We ran GGA-PBEsol on C5 Mo1 Si4 (space group P3m1) (remark: doubtful: the average over energy may be far from the value at the Fermi level itself, and can even change the other way) and found that its mean density of states in a window of roughly ±0.4 eV centred on EF is 0.236 states/eV per atom.

We ran r²SCAN+rVV10 on In1 Sb1 Se2 Te1 (space group Cm) (remark: doubtful) and found that its mean density of states in a window of roughly ±0.4 eV centred on EF is 0.191 states/eV per atom.

We ran DFT-LDA on a neutral Si vacancy defect in Si2 Sn1 (space group I4/mmm) (calculated in a cell of 27 atoms) (remark: doubtful) and found that its mean density of states in a window of roughly ±0.4 eV centred on EF is 0.478 states/eV per atom.

When a neutral Sn vacancy in Ag3Cu3AlSn (space group Pm) (32-atom cell) is calculated with r²SCAN, the mean density of states in a window of roughly ±0.4 eV centred on EF is 0.293 states/eV per atom.